According to r2SCAN, CrFeNi$_2$ (I4/mmm, tetragonal) has a formation energy of 0.00 eV per atom.
At the r2SCAN level, Cu$_2$IrIn (P4/mmm, tetragonal) shows a calculated band gap of 0.00 eV.